DFT results

HSE06, as a correction to r2SCAN+rVV10 gives the GaCs$_2$AsS(100) surface (C2/m) (remark: about 0.8 eV less on a face of like energy) a HSE06 depth of the valence band maximum below the vacuum level of 2.81 eV and an electron affinity χ of the lowest-energy surface calculated with HSE06 of 0.16 eV. HSE06, as a correction to r2SCAN predicts that the X1-lanthanum oxyorthosilicate(10$\bar{1}$) surface has a HSE06 depth of the valence band maximum below the vacuum level of 6.92 eV and an EA (HSE06) of 0.68 eV. HSE06, as a correction to r2SCAN+rVV10 gives the (001) surface of Pa2O3(OH)4·5H2O (C2) (remark: from the mean of two faces 0.6 eV apart) a HSE06 depth of the valence band maximum below the vacuum level of 7.57 eV and an EA (HSE06) of 2.29 eV. HSE06, as a correction to r2SCAN+rVV10 gives the NpB$_6$O$_{12}$(11$\bar{2}$0) surface (R$\bar{3}$) a HSE06 depth of the valence band maximum below the vacuum level of 9.74 eV and an electron affinity χ of the lowest-energy surface calculated with HSE06 of 6.10 eV. HSE06, as a correction to r2SCAN+rVV10 gives the Mo$_2$O$_{11}$As$_2$(001) surface (P4/n) a HSE06 depth of the valence band maximum below the vacuum level of 9.70 eV and an electron affinity χ of the lowest-energy surface calculated with HSE06 of 6.26 eV. HSE06, as a correction to r2SCAN+rVV10 gives the ordered CdSe$_{0.8}$S$_{0.2}$(10$\bar{1}$0) surface (P3m1) a HSE06 depth of the valence band maximum below the vacuum level of 6.29 eV and an electron affinity χ of the lowest-energy surface calculated with HSE06 of 4.66 eV. HSE06, as a correction to r2SCAN+rVV10 gives the V$_7$Nb$_5$O$_{30}$(010) surface (P2) (against: Si) a HSE06 depth of the valence band maximum below the vacuum level of 9.67 eV and an EA (HSE06) of 6.73 eV. HSE06, as a correction to r2SCAN gives the (10-10) surface of wurtzite MgTe (P63mc) a HSE06 depth of the valence band maximum below the vacuum level of 6.43 eV and an EA (HSE06) of 3.12 eV. HSE06, with the vacuum from r2SCAN+rVV10 predicts that the (111) face of mercury(II) molybdate (HgMoO$_4$) (C2/c) has a HSE06 depth of the valence band maximum below the vacuum level of 8.15 eV and an electron affinity χ of the lowest-energy surface calculated with HSE06 of 4.63 eV. HSE06, as a correction to r2SCAN predicts that the (01-12) surface of LaPaO4 (R-3m) has a HSE06 depth of the valence band maximum below the vacuum level of 7.10 eV and an EA (HSE06) of 2.14 eV. HSE06, as a correction to r2SCAN+rVV10 predicts that the AlSr$_3$O$_4$F(101) surface (I4/mcm) has a HSE06 depth of the valence band maximum below the vacuum level of 6.03 eV and an EA (HSE06) of 0.00 eV. HSE06, as a correction to r2SCAN+rVV10 predicts that the InO$_4$N(100) surface (Aem2) has a HSE06 depth of the valence band maximum below the vacuum level of 9.79 eV and an EA (HSE06) of 6.41 eV.